Simulation summary

| formula | symmetry | case | functional | remark | result |
|---|---|---|---|---|---|
| phenacite-type Ge3N4 (0001) surface | - | film thickness 6.2 Å | DFT (LDA) | doubtful: it includes the strain energy of another functional's geometry | surface energy 2.2 J/m² |
| SrAg2Si2 (100) surface | I4/mmm | film thickness 8.8 Å | DFT-PBE | - | work function 3.8 eV |
| α-WP2 | - | - | MACE-MPA-0 (machine-learned potential) | - | energy of formation -0.4 eV per atom |
| Al5InGa2N6As2 | Imm2 | - | PET-OMat-S (machine-learned potential) | - | energy of formation -0.6 eV per atom |
| Zr2HfPbSi2O12 | C2 | - | DFT (LDA) | doubtful: it includes the strain energy of another functional's geometry | energy of formation -2.8 eV per atom |
| YLuO3 | P3m1 | Zr substituting for Y (Zr_Y), 1/6 substitution | DFT-PBE | - | lattice constant a 3.617 Å; lattice constant c 5.783 Å; mean distance from the doped site to its 7 nearest neighbours 2.261 Å; change in volume per atom -0.905 % |
| ordered Ba0.5Ca0.5WO4 | I-4 | In substituting for Ca (In_Ca), 1/4 substitution | HSEsol | - | computed widest gap near the Fermi level 2.382 eV; computed gap between filled and empty levels 1.026 eV; net spin moment of the cell 1 μB; largest spin moment on one atom 0.321 μB |
| VTiSi2 (010) surface | Cmmm | film thickness 6.3 Å | DFT (LDA) | - | net moment 0.1 μB per atom |